Computed values

r²SCAN run on iridium in Fm-3m, cleavage fracture on a (111) plane decorated with Ru_Ir substitutional defects, 3.91 Ru atoms/nm² (1 per 4 primitive surface cells), charge-neutral supercell, cleaved between atomic layers 2.22 Å apart (remark: this method missed its lab check; may be of another magnetic state) finished: segregation energy per Ru atom from the bulk to the relaxed fracture surface (negative for an embrittler) = 0.26 eV, relative shift of the relaxed separation work from the pure-crystal value = 3.2 %